Simulation summary

1. hydroxylated α-cristobalite SiO2(101) (single silanols, 4.9 OH/nm²), surface O atom (bonded to H and Si, and to Al of the adsorbate; level with the adsorbate-free surface's top heavy atom) beside the adsorbed product of the step O-AlCl2* + NH3 → O-AlCl(NH2)* + HCl (earlier: AlCl3 monomer binds at O-H and loses Cl as HCl), coverage 0.61 per nm²: PBEsol ΔSCF on r²SCAN+rVV10 geometries (remark: its lab check passed, but had no case like this; the product may have lower forms) O 1s XPS binding energy referred to the vacuum level of the surface before adsorption and calibrated to a single measured peak 540.32 eV, O 1s binding energy shift relative to the substrate peak 2.38 eV